Simulation summary

LDA (VWN) gives rutile HfO2 (space group P42/mnm) a theoretical band gap of 3.77 eV. Measurements on HfO2 (phase not stated) find a band gap of 5.8 eV.